Simulation summary

Formula, System, Theory, Remark, Electron affinity χ [eV]
MoSe2, "sheet, on the lattice of MoS2", PBE, -, 3.8
ordered W0.5Mo0.5O3, "ultrathin sheet, -1% biaxial strain in its plane", LDA, doubtful, 8.9
Bi2Sb2SeS2Te3, ultrathin sheet, PBEsol, -, 4.7
CdI2 (cadmium iodide), ultrathin sheet, r2SCAN, -, 3.8
ordered WSe1.5S0.5, "ultrathin sheet, +2.4% biaxial strain in its plane", PBEsol, doubtful, 3.9
HfW2S3Se3, "sheet, +1% biaxial strain in its plane", r2SCAN, doubtful, 5.5
ReNbS4, "ultrathin sheet, +4.8% biaxial strain in its plane", HSE06@PBE, -, 4.7
InSbSeTe2, "ultrathin sheet, on the lattice of BiSbSeTe2", PBE, doubtful, 4.5
CdSeMoO6, ultrathin sheet, PBEsol, -, 5.1
ZrSe2 (zirconium diselenide), "ultrathin sheet, +2.4% uniaxial strain along a shortest lattice vector, other dimensions held", PBEsol, -, 5.2
Ge3S4Se2, ultrathin sheet, HSE06@PBE, doubtful, 5.3
ScSbSe2Te, "ultrathin sheet, +2% biaxial strain in its plane", RPBE, doubtful, 5.0
BN (boron nitride), "ultrathin sheet, +1.2% uniaxial strain along a shortest lattice vector", LDA, -, 1.5
V2Se3Te, "sheet, +1.2% biaxial strain in its plane", PBE, doubtful, 5.0
ordered CdCl0.5Br1.5, ultrathin sheet, PBE, -, 4.0
CrVCl6, "ultrathin sheet, -1% uniaxial strain in its plane, at right angles to a shortest lattice vector", HSE06, -, 4.9